| crystal | case | functional | remark | reverse activation energy [eV] | energy of reaction (final minus initial state) [eV] |
|---|---|---|---|---|---|
| near-interface Ga dangling bond backed by three N, Al2O3 on Al0.25Ga0.75N(0001) | 0.9 Å into the Al0.25Ga0.75N from interface 1, the Ga face, (0001), of Al0.25Ga0.75N against Al2O3, total charge 0, reaction: Ga-H + H2O → Ga-OH + H2 | RPBE | one path at one site in one model; the products have a lower arrangement; not checked against measurements | 0.77 | 0.14 |